At the LDA level, wurtzite AlN doped with 25% Y on the cation sites, with the dopants aligned in continuous columns along the c axis (stress-free conditions, Al₃₆Y₁₂N₄₈ computational cell, 48 formula units reversing polarization by the lowest-barrier unconstrained path located) (remark: not checked against measurements) shows a switching barrier of 79.2 meV per formula unit.
At the LDA on r2SCAN geometries level, slip by [001] on (100) in monoclinic gallia (C2/m) (sheared between atomic layers spaced 1.82 Å, unit-cell edges in the order b < c < a) (remark: not checked against measurements) shows a unstable stacking fault energy (relaxed only along the normal) of 1639 mJ/m².
According to optB88-vdW//r2SCAN+rVV10, the reaction [C5H7N2]* + Mo(CO)6 → [C5H7N2]Mo(CO)5* + CO at a full inhibitor layer of 1,3-dimethylimidazol-2-ylidene (bound by IMe → C5H7N2* + ½ H2; 3.4 per nm²) on bare W(110) (1.48 nm² cell) (remark: not checked against measurements; from a constrained structure, not a true saddle) has a transition-state energy (relative to the separated reactants) of 3.01 eV and an activation barrier (from the adsorbed state) of 3.70 eV.
At the BEEF-vdW on rescaled rev-vdW-DF2 geometries level, one W-for-Sc substitution 4.8 Å deep in ScSi(010) with Sc termination (axes c < a < b) (remark: the same calculation in rev-vdW-DF2 missed its lab check on pure metals; run without spin, though it may be magnetic) shows a substitution energy (W taken from solid W, Sc returned to solid Sc) of 1.90 eV.
At the r2SCAN+rVV10 level, the reaction O-H* + Ru(tmm)(CO)3 → O-Ru(CO)3(tmm·H)* (Ru(tmm)(CO)3 = tricarbonyl(trimethylenemethane)ruthenium) at a full inhibitor layer of (3-aminopropyl)triethoxysilane (bound by APTES + H* → SiC7H18NO2* + C2H6O; 1.4 per nm²) on a-SiO₂ (4.1 OH/nm²) (1.45 nm² of surface per supercell) (remark: not checked against measurements; an unconfirmed saddle; one patch of a glass that a learned potential made; the slab has a lower form) shows a transition-state energy (relative to the separated reactants) of 1.40 eV, an activation barrier (from the adsorbed state) of 2.04 eV and a shift of the transition-state energy by the inhibitor (inhibited less uninhibited surface, each at its best site) of 1.24 eV.
According to r2SCAN+rVV10, the ligand transfer O* + SF4 → O-SF3* + F*, which hands F to a top Mg atom (originally bonded to 5 O) on bare MgO(100) (1.41 nm² cell) has a F-Mg distance at the transition state (a bond that the reaction forms) of 1.83 Å, a S-O distance at the transition state (a bond that the reaction forms) of 1.58 Å, a S-F distance at the transition state (a bond that the reaction breaks) of 2.55 Å and a lower bound on the transition state's imaginary frequency of 135 cm-1.
According to ωB97M-V/C-PCM//B3LYP-D4, hydrolytic Ge–Ge scission of Ge(SiH₃)₂(OH)-GeH₃, a cluster model for SiGe, in water (neat H₂O, 3 added explicit H₂O, direct route other than the lowest-lying one located, no intermediate adduct) (remark: this method missed its lab check; the vibrations don't confirm a saddle; ωB97M-V's barriers for Ge and SiGe are far above those from measured etch rates) has a Gibbs energy barrier at 25 °C (largest rise from the reactants or any minimum reached first) of 149.9 kJ/mol.
According to RPBE//rev-vdW-DF2, the reaction Mo(CH2CCH2)Cp(CO)2* → MoCp(CO)2* + CH2CCH2* on Mo(321) (remark: this method puts whole depositions too far uphill) has a reaction energy (each species adsorbed separately) of -0.82 eV.
According to HSE06, a Fe-for-Ga substitution (Fe_{Ga}) in monoclinic indium gallium zinc oxide (P2/m) (Ga and Zn ordered in rows, charge 0, spin 5/2, about Cs symmetry, nucleus: O with 1 Fe at 1.89 Å, 2 Zn at 1.97 Å and 1 Ga at 2.17 Å, 1.89 Å from the atom with the most spin) has an isotropic ¹⁷O hyperfine coupling a of -12.5 MHz, an axial ¹⁷O hyperfine coupling b (A∥ = a + 2b) of -2.53 MHz, a quadrupole coupling eQVzz/h of ¹⁷O of 1.73 MHz, a field-gradient asymmetry η of 0.19, a net spin on the atom (in its Voronoi cell) of 0.173 electrons and a net s spin on the atom (in its PAW sphere) of 0.008 electrons.
At the RPBE//r2SCAN+rVV10 level, the reaction Al* + Hacnac(g) → Al(acnac)* + H* (on O) (acnac = 4-iminopent-2-en-2-olate) at a top Al atom (originally bonded to 3 O) on clean a-Al₂O₃ (periodic surface cell, 1.11 nm² in area) (remark: not checked against measurements; one patch of a glass that a learned potential made) shows a reaction energy of the ligand's uptake of -1.37 eV.
According to B2GP-PLYP-D3(BJ)//ωB97X-D3(BJ), the gas-phase ion-pair formation e⁻ + ScOF → ScF⁺ + O⁻ + e⁻ (remark: not checked against measurements) has a thermochemical threshold energy at 0 K of 11.96 eV.
At the HSE06 on r2SCAN+rVV10 geometries level, a free-standing (010) film of 4 cation layers cut from polar orthorhombic (Pca21) HfO2 (polar axis c, with 2 H2O taken up on each face per 26 Å² cell) (remark: not checked against measurements; sensitive to the arrangement of H) shows a magnitude of the difference between its faces' vacuum levels of 0.00 eV and a change in ionisation energy from the bare film (from the bulk band edge, mean of both faces) of -0.55 eV.
At the transition-state theory on HSE06-D3(BJ)//r2SCAN+rVV10 level, the reaction GaH(g) + H* → GaH2* (insertion in a surface bond) at a surface N atom on H-passivated GaN(0001̄) (fractional H surface coverage 0.75, slab supercell with 1.05 nm² surface area per side) (remark: not checked against measurements) shows a log10 of the rate of crossing the barrier in s⁻¹ (from the gas at 1 Torr, per free site, 700 °C) of 4.5, a log10 of the rate of crossing the barrier in s⁻¹ (from the gas at 1 Torr, per free site, 900 °C) of 4.3, a log10 of the rate of crossing the barrier in s⁻¹ (from the gas at 1 Torr, per free site, 1100 °C) of 4.2, a log10 of the rate constant of crossing the barrier in s⁻¹ (from the adsorbed state, 700 °C) of 6.3, a log10 of the rate constant of crossing the barrier in s⁻¹ (from the adsorbed state, 900 °C) of 7.5 and a log10 of the rate constant of crossing the barrier in s⁻¹ (from the adsorbed state, 1100 °C) of 8.4.
At the CCSD(T)//ωB97X-D3(BJ) level, the gas-phase dissociative ionization e⁻ + GeH2(vinyl) → GeH(vinyl) + H⁺ + 2 e⁻ (remark: not checked against measurements) shows a thermochemical threshold energy at 0 K of 15.93 eV.
According to PBEsol + defect scattering theory, off-center Cl on Al's site in hexagonal Al₃Ir (P6₃/mmc) (Wyckoff position 2b (Al)) (remark: not checked against measurements; the lattice has imaginary phonons in one or more functionals) has a residual resistivity in the dilute limit (averaged over directions) of 87.5 μΩ cm per at.%.
At the r2SCAN ΔSCF on r2SCAN+rVV10 geometries level, a C atom (bonded to 3 H and O) of intact adsorbed MeOH on pristine p(2×2)-reconstructed Ge(100) with buckled dimers (surface coverage 0.78 nm⁻²) (remark: not checked against measurements; less sure, as electrons probably drifted into a level that the hole pulls down) shows a core-level C 1s binding-energy shift (relative to C bonded to 3 H and O in gaseous MeOH) of -0.76 eV and a final-state (screening) part of the C 1s shift (relative to C bonded to 3 H and O in gaseous MeOH) of -2.33 eV.